{"formula": "rhombohedral Y2Fe17 (01-12)", "sg": "R-3m, no. 166", "xc": "r²SCAN", "surface energy σ [J/m^2]": 2.12}
{"formula": "YB", "sg": "R-3m, no. 166", "xc": "r²SCAN+D4", "incompressibility [GPa]": 84}
{"formula": "BiSc3Te3", "sg": "P21/m, no. 11", "xc": "r²SCAN, intrinsic part, bands filled at 300 K", "intrinsic spin Hall conductivity calculated with r²SCAN [ħ/e S/cm]": -53, "SHC for spin along the spin-current direction (r2SCAN) [ħ/e S/cm]": 170}
{"formula": "La4O4S3", "sg": "Amm2, no. 38", "xc": "HSE06", "calculated minimum vertical gap between the valence and conduction bands [eV]": 3.39, "bandgap calculated with spin–orbit coupling (SOC) [eV]": 3.39}
{"formula": "Cu2TiO3", "sg": "Cmc21, no. 36", "xc": "HSE06", "calculated minimum vertical gap between the valence and conduction bands [eV]": 3.01}
{"formula": "CaLaMnNbO6", "sg": "Pc, no. 7", "xc": "r²SCAN+U", "formation enthalpy [eV/atom]": -3.19}
{"formula": "CaLaMgTaO6 (110)", "sg": "P21, no. 4", "xc": "r²SCAN", "surface energy σ [J/m^2]": 1.36}
{"formula": "NaBiPd2F8", "sg": "I422, no. 97", "xc": "optB86b-vdW", "volume per atom [Å³/atom]": 13.9}